HSE12 gives Ruddlesden-Popper barium orthostannate (100) (6.2-Å-thick slab) an electron affinity of 1.50 eV. r²SCAN+SOC predicts that ZrTi3N in No. 221 has a density of states within about 0.4 eV of the Fermi level of 0.922 states/eV per atom. HSEsol predicts that K2CuVS4 (100) in No. 70 (6.7-Å-thick slab) has a largest spin moment on one atom of 2.046 μB. r²SCAN gives Rh3Cu3Ni2 in No. 38 a calculated band gap of 0.00 eV. r²SCAN predicts that the point defect Pb_{Pd} in TaPd in No. 129 (substituted fraction x = 1/16) has a substitution energy of 2.23 eV. N12 predicts that a (010) slab of magnesium sesquicarbide (Mg2C3) in No. 12 (9.3-Å-thick slab) has an electron affinity of 2.21 eV. optB88-vdW predicts that Pt2Te2Se3S5 in P1 (remark: doubtful: the gap is so narrow that the bands may be inverted) has an electron effective mass of 0.39 electron masses. MACE-MPA-0 (machine-learned potential) predicts that Ba2CuAuAs2 in No. 12 has a volume of 27.0 Å³ per atom. PET-OMat-S (machine-learned potential) gives In5AlAs6 in No. 157 a volume of 28.5 Å³ per atom. r²SCAN gives the point defect Zr_{La} (next to 3 Rh) in La8Rh3Co in No. 166 (substituted fraction x = 1/16) a lattice constant a of 8.456 Å, a lattice constant c of 17.64 Å, a mean distance from the doped site to its 3 nearest neighbours of 2.643 Å and a change in volume per atom of -3.813 %. HISS gives RbAgC2 (110) in No. 123 (9.5-Å-thick slab) a calculated band gap of 3.93 eV. HSE06 predicts that the point defect Sb_{Mg} in ordered Mg0.4Cd0.2Zn0.4Te in No. 119 (substituted fraction x = 1/6) has a net spin moment of the cell of 1 μB and a largest spin moment on one atom of 0.429 μB. PBEsol predicts that the (100) surface of SmRuGe in P4/nmm (8.5 Å film) has a magnetic moment of 1.88 μB per atom. r²SCAN gives BaFe2B2O7 in No. 155 (remark: not the ground state) a largest spin moment on one atom of 4.082 μB. WC predicts that MnAl12 in No. 204 has a density of states within about 0.4 eV of the Fermi level of 0.300 states/eV per atom. HSE06 predicts that ordered KTe0.5Se1.5 (001) in No. 14 (18.8-Å-thick slab) has an electron affinity of 3.12 eV.